Computed values

Nd2Ni2GeSi (space group P-6m2) by r²SCAN+SOC -> near-Fermi-level density of states (DOS, window half-width ≈ 0.2 eV) 0.862 states/eV per atom, largest local spin magnetic moment μ$_{spin}$ 2.779 μB, max. abs. orbital moment on a single atom 0.603 μB
TiV (space group Imma, No. 74) by r2SCAN -> crystal density 5.387 g/cm^3, mean nearest-neighbor separation 2.545 angstrom